According to r2SCAN+rVV10, Tl2SeS in Fmmm has a 6s-projected electron count per Tl site in the occupied bands of 1.5, a barycentre of the filled part of the Tl 6s band referenced to the valence band edge Ev of -5.47 eV, a 6p-projected electron count per Tl site in the occupied bands of 1.2, a 4p-projected electron count per Se site in the occupied bands of 4.4, a barycentre of the filled part of the Se 4p band referenced to the valence band edge Ev of -2.48 eV and a 3p-projected electron count per S site in the occupied bands of 4.6.
At the DFT (r2SCAN) level, Sr2Ni4GeP3 in P-4m2 shows a K0 of 109 GPa.
According to r2SCAN+rVV10 shifted to the HSE06 gap, CmOAt in P4/nmm has an absorption threshold for vertical transitions at α = 1 μm⁻¹ of 3.66 eV, a computed onset–gap separation (E_onset − E_gap) of 0.16 eV, an absorption threshold for vertical transitions at α = 10 μm⁻¹ of 3.98 eV, an absorption coefficient at 589 nm from direct transitions of 0.00 per μm and an ideal solar cell efficiency η (thickness L = 0.5 μm, direct absorption) of 0.7 %.
According to DFT (r2SCAN), Y5GaAl4 in P4/mmm has a DOS(EF) of 0.34 per eV per atom.
According to DFT (r2SCAN), Pt2AuAl2 in P4/mbm has a formation energy from the elements of -0.84 eV/atom.
According to r2SCAN+rVV10, CsAgCmSe3 in Cmcm has a ΔEf with SOC of -1.289 eV/atom and a density of states at the Fermi energy including spin-orbit interaction of 0.55 per eV per atom.
At the DFT (r2SCAN) level, Cr2Co5Ir in Amm2 shows an avg. Bader vol. (Cr) of 9.8 Å³, an avg. Bader vol. (Co) of 11.3 Å³ and an avg. Bader vol. (Ir) of 17.3 Å³.
According to DFT (r2SCAN), Ti3Ni2Pd2P4 in Pm has a bulk resistivity times mean free path along the axis where the product is largest of 111 ×10⁻¹⁶ Ω m².
According to r2SCAN + spin-orbit coupling, K3RhO3 in P-1 has an energy separation of the spin-split valence bands of 0.00 meV, a valence-band spin-splitting coefficient α of 0.00 eV Å, a conduction-band spin splitting of 0.00 meV and a spin-splitting strength α in the conduction band of 0.00 eV Å.
At the DFT (r2SCAN) level, BaTeF6 in C2/m shows an average Ba Bader charge of 1.78 e, an average Te Bader charge of 2.79 e and an average F Bader charge of -0.76 e.
At the r2SCAN+rVV10 level, Bi2CdF12 in P-1 shows a formation energy from the elements of -2.12 eV/atom.
At the hybrid DFT (HSE06) level, Rb3NaFe2Cl8 in C2/m shows a computed lowest direct bandgap of 3.70 eV.
At the DFT (r2SCAN) level, Mg3Cu13 in P4mm shows a shear modulus of 51.4 GPa, an E-modulus of 135 GPa, a Poisson ratio (ν) of 0.31, a mass per unit volume of 7.45 g cm⁻³, a bulk modulus (K) of 122 GPa and a Ranganathan–Ostoja-Starzewski anisotropy index of 1.9.
According to DFT (r2SCAN), Lu5GaS9 in P-1 has a B/G ratio of 1.61, a longitudinal wave velocity of 4.17 km s⁻¹, a transverse sound velocity of 2.43 km s⁻¹, a mean sound velocity vm of 2.69 km s⁻¹, a Debye characteristic temperature of 278 K and a minimum lattice thermal conductivity of 0.60 W/(m·K).
According to DFT (r2SCAN), Sc5Ni2Te in I4/mcm has a shear modulus of 32.7 GPa, an E-modulus of 86.2 GPa, a Poisson ratio (ν) of 0.32, a mass per unit volume of 4.90 g cm⁻³, a bulk modulus (K) of 79.8 GPa and a Ranganathan–Ostoja-Starzewski anisotropy index of 1.1.
According to DFT (r2SCAN), Ag2AuNpO6 in C2/m has a cell volume per atom of 14.0 Å³ per atom.
According to DFT (r2SCAN), KNb(PO4)2 in C2/c has a 2p-projected electron count per O site in the occupied bands of 5.0 and a barycentre of the filled part of the O 2p band referenced to the valence band edge Ev of -2.70 eV.
According to r2SCAN shifted to the HSE06 gap, SrYF5 in C2/c has a principal refractive index at 589 nm (40° from a) of 1.51, a 589 nm refractive index for polarization 43° off the c-axis of 1.53 and a nb(589 nm) of 1.53.
At the DFT (r2SCAN) level, Rb2Y2NpO6 in C2/m shows an electron density-of-states effective mass of 9.1 m0, a 300 K effective density of conduction-band states NC of 6.9e+20 per cm³, an energy distance to the next-lowest conduction band with the same spin orientation of 0.02 eV, an effective hole mass of 25 m0, a hole DOS mass mdh of 15 m0 and a Nv at 300 K of 1.4e+21 per cm³.
According to r2SCAN+U, Rb2NpI2Cl4 in I4/mmm has an energy above the convex hull of 51 meV atom⁻¹ and a mass per unit volume of 3.96 g cm⁻³.
At the r2SCAN+U+rVV10 level, Rb3Mn2Cl7 in I4/mmm shows a Néel temperature TN of 66 K, a T_ord (mean field) of 128 K, a TCW of -153 K, a magnon energy bandwidth of 13 meV and a maximum spin-wave velocity of 6.6 km s⁻¹. When Rb3Mn2Cl7 (I4/mmm) is measured, the Néel temperature is 64.5 K (Sr3Ti2O7 type, three-dimensional ordering, approximate).
According to r2SCAN+rVV10, Sc6Bi5Sb in C2/m has a cell volume per atom of 26.5 Å³ per atom.
At the DFT (r2SCAN) level, SrAu3Al3 in P21/m shows an ωp of 4.61 eV, a √⟨v_F²⟩ of 6.83 ×10⁵ m/s, a ρλ of 17.0 ×10⁻¹⁶ Ω m², a lowest free-carrier plasma energy of 2.84 eV, a max. plasma freq. of 5.69 eV and a ρλ along the most favorable axis of 11.8 ×10⁻¹⁶ Ω m².
At the DFT (r2SCAN) level, NaTl3Tc2O8 in C2/m shows a formation energy from the elements of -1.39 eV/atom.
According to DFT (r2SCAN), YCr6Si6 in Amm2 has a cell volume per atom of 14.1 Å³ per atom.
According to DFT (r2SCAN), CaMg2Pt in Pnma has a shear modulus of 25.7 GPa, an E-modulus of 67.6 GPa, a Poisson ratio (ν) of 0.31, a mass per unit volume of 5.29 g cm⁻³, a bulk modulus (K) of 60.3 GPa and a Ranganathan–Ostoja-Starzewski anisotropy index of 0.22.
According to r2SCAN+rVV10, In2TeSe in I41/amd has an interband contribution to ε2 at 0.5 eV of 34, an interband contribution to ε2 at 0.75 eV of 21, an interband contribution to ε2 at 1 eV of 6.2, an interband contribution to ε2 at 1.25 eV of 2.8, an interband contribution to ε2 at 1.5 eV of 1.5 and an interband contribution to ε2 at 2 eV of 2.2.
According to DFT (r2SCAN), CaSnB2S6 in R-3 has an electron density-of-states effective mass of 0.85 m0, a 300 K effective density of conduction-band states NC of 2e+19 per cm³, an energy offset of the second conduction band from the first of 1.60 eV, an effective hole mass of 0.95 m0, a hole DOS mass mdh of 1.7 m0 and a Nv at 300 K of 5.6e+19 per cm³.
According to r2SCAN+rVV10, C9H13ClN2O5 in P-1 has an energy separation between the two highest valence bands of 0.00 eV.
According to r2SCAN+rVV10, BaIn2P2 in P2_1/m has an avg. Bader vol. (Ba) of 27.6 Å³, an avg. Bader vol. (In) of 24.1 Å³ and an avg. Bader vol. (P) of 30.2 Å³.
At the DFT (r2SCAN) level, MgCuAu4 in C2/m shows a real part of the dielectric constant at a wavelength of 633 nm of -14 and an imaginary relative permittivity (2nk) at 633 nm of 8.1.
According to DFT (r2SCAN), Hf3In3Al2 in P-62m has a first-neighbor distance r(Hf–Al) of 2.84 Å and a first-neighbor distance r(In–Al) of 2.97 Å.